Simulation summary

Calculations on HCOOH(ads) → HCOO(ads) + H(ads) on Rh(111) at a CO precoverage of 9.9 nm⁻² (supercell area of 1.01 nm²) with harmonic transition-state theory on optB88-vdW//rev-vdW-DF2 (remark: the same calculation in rev-vdW-DF2 missed its lab check on clean surfaces' barriers; the barrier may be too high, as the path starts above the reactants' lowest state) yield a decadic logarithm of the forward rate coefficient in s⁻¹ at 200 °C of 4.4, a decadic logarithm of the forward rate coefficient in s⁻¹ at 300 °C of 5.9, a decadic logarithm of the forward rate coefficient in s⁻¹ at 400 °C of 6.9 and a log10 of the site-normalized backward rate constant in s⁻¹ at unit coverages, 300 °C of 8.2. With harmonic transition-state theory on optB88-vdW//rev-vdW-DF2, we obtain for RuH(PF₃)₃* dissociation to Ru(PF₃)₃* + H* at the (0001) surface of ruthenium (remark: the same calculation in rev-vdW-DF2 missed its lab check on barriers) a decadic logarithm of the forward rate coefficient in s⁻¹ at 200 °C of 11.4, a decadic logarithm of the forward rate coefficient in s⁻¹ at 300 °C of 11.6, a decadic logarithm of the forward rate coefficient in s⁻¹ at 400 °C of 11.8 and a log10 of the site-normalized backward rate constant in s⁻¹ at unit coverages, 300 °C of 10.2. With harmonic transition-state theory on r²SCAN+rVV10//rev-vdW-DF2, we obtain for the reaction Al(N(CH3)2)2Cl* → Al(N(CH3)2)2* + Cl* on Al-terminated θ-CuAl2(001) (remark: the same calculation in rev-vdW-DF2 missed its lab check on barriers) a decadic logarithm of the forward rate coefficient in s⁻¹ at 200 °C of 2.6, a decadic logarithm of the forward rate coefficient in s⁻¹ at 300 °C of 4.7, a decadic logarithm of the forward rate coefficient in s⁻¹ at 400 °C of 6.1, a log10 of the site-normalized backward rate constant in s⁻¹ at unit coverages, 300 °C of 10.1 and a log10 of the reactive sticking coefficient at 300 °C of 0.0. Calculations on Mo–CH₂CHCH₂ bond cleavage in adsorbed Mo(CH₂CHCH₂), giving Mo* + CH₂CHCH₂*, on Mo(111) with harmonic transition-state theory on rev-vdW-DF2 (remark: this method missed its lab check on barriers) yield a decadic logarithm of the forward rate coefficient in s⁻¹ at 200 °C of 6.8, a decadic logarithm of the forward rate coefficient in s⁻¹ at 300 °C of 7.9, a decadic logarithm of the forward rate coefficient in s⁻¹ at 400 °C of 8.7 and a log10 of the site-normalized backward rate constant in s⁻¹ at unit coverages, 300 °C of 9.9. With harmonic transition-state theory on optB88-vdW//rev-vdW-DF2, we obtain for scission of TiH(CH₃)Cl₂* into Ti(CH₃)Cl₂* and H* on γ-TiAl(110) terminated by Al (remark: the same calculation in rev-vdW-DF2 missed its lab check on barriers) a decadic logarithm of the forward rate coefficient in s⁻¹ at 200 °C of 8.3, a decadic logarithm of the forward rate coefficient in s⁻¹ at 300 °C of 9.3, a decadic logarithm of the forward rate coefficient in s⁻¹ at 400 °C of 10.0 and a log10 of the site-normalized backward rate constant in s⁻¹ at unit coverages, 300 °C of 9.0. Calculations on the reaction Al(acac)I* → AlI* + acac* on Al/Ir-terminated IrAl(110) (acac: acetylacetonate) with harmonic transition-state theory on RPBE//rev-vdW-DF2 (remark: DFT didn't follow the whole path) yield a decadic logarithm of the forward rate coefficient in s⁻¹ at 200 °C of -0.5, a decadic logarithm of the forward rate coefficient in s⁻¹ at 300 °C of 1.9, a decadic logarithm of the forward rate coefficient in s⁻¹ at 400 °C of 3.6 and a log10 of the site-normalized backward rate constant in s⁻¹ at unit coverages, 300 °C of 7.4. Calculations on the surface reaction SiH₂OH_ads → SiH₂_ads + OH_ads on Mo₃Si(110), Si termination with harmonic transition-state theory on rev-vdW-DF2 (remark: this method missed its lab check on barriers) yield a decadic logarithm of the forward rate coefficient in s⁻¹ at 200 °C of 9.6, a decadic logarithm of the forward rate coefficient in s⁻¹ at 300 °C of 10.1, a decadic logarithm of the forward rate coefficient in s⁻¹ at 400 °C of 10.5 and a log10 of the site-normalized backward rate constant in s⁻¹ at unit coverages, 300 °C of 10.9. With harmonic transition-state theory on RPBE//rev-vdW-DF2, we obtain for splitting of chemisorbed CH₃NCH₂ into adsorbed CH₃NCH and a hydrogen adatom on Si-terminated CoSi₂(111) a decadic logarithm of the forward rate coefficient in s⁻¹ at 200 °C of 8.4, a decadic logarithm of the forward rate coefficient in s⁻¹ at 300 °C of 9.4, a decadic logarithm of the forward rate coefficient in s⁻¹ at 400 °C of 10.1, a log10 of the site-normalized backward rate constant in s⁻¹ at unit coverages, 300 °C of 5.4 and a log10 of the reactive sticking coefficient at 300 °C of -4.8. With harmonic transition-state theory on RPBE//rev-vdW-DF2, we obtain for C₂H₅* → CH₃CH* + H* on the N-terminated ε-TaN(10-11) surface a decadic logarithm of the forward rate coefficient in s⁻¹ at 200 °C of 7.2, a decadic logarithm of the forward rate coefficient in s⁻¹ at 300 °C of 8.3, a decadic logarithm of the forward rate coefficient in s⁻¹ at 400 °C of 9.1 and a log10 of the site-normalized backward rate constant in s⁻¹ at unit coverages, 300 °C of 2.8. With harmonic transition-state theory on r²SCAN+rVV10//rev-vdW-DF2, we obtain for dissociation of adsorbed Si₃H₈ into adsorbed SiH₃SiHSiH₃ and an adsorbed H atom on Si-terminated PtSi(011) (axes b < a < c) (remark: the same calculation in rev-vdW-DF2 missed its lab check on barriers) a decadic logarithm of the forward rate coefficient in s⁻¹ at 200 °C of 12.0, a decadic logarithm of the forward rate coefficient in s⁻¹ at 300 °C of 12.0, a decadic logarithm of the forward rate coefficient in s⁻¹ at 400 °C of 12.0, a log10 of the site-normalized backward rate constant in s⁻¹ at unit coverages, 300 °C of -2.9 and a log10 of the reactive sticking coefficient at 300 °C of -0.5. Calculations on the reaction AlH(N(CH3)2)* → Al(N(CH3)2)* + H* on Al-terminated Al3Ta(110) with harmonic transition-state theory on rev-vdW-DF2 (remark: this method missed its lab check on barriers) yield a decadic logarithm of the forward rate coefficient in s⁻¹ at 200 °C of 4.6, a decadic logarithm of the forward rate coefficient in s⁻¹ at 300 °C of 6.1 and a decadic logarithm of the forward rate coefficient in s⁻¹ at 400 °C of 7.1. Calculations on the reaction Ti(N(CH3)2)* → Ti* + N(CH3)2* on Si-terminated C54-TiSi2(111) with harmonic transition-state theory on RPBE//rev-vdW-DF2 (remark: the saddle has no imaginary mode on a rigid slab; the surface itself rearranges) yield a decadic logarithm of the forward rate coefficient in s⁻¹ at 200 °C of -4.2, a decadic logarithm of the forward rate coefficient in s⁻¹ at 300 °C of -1.5, a decadic logarithm of the forward rate coefficient in s⁻¹ at 400 °C of 0.4 and a log10 of the site-normalized backward rate constant in s⁻¹ at unit coverages, 300 °C of 7.4.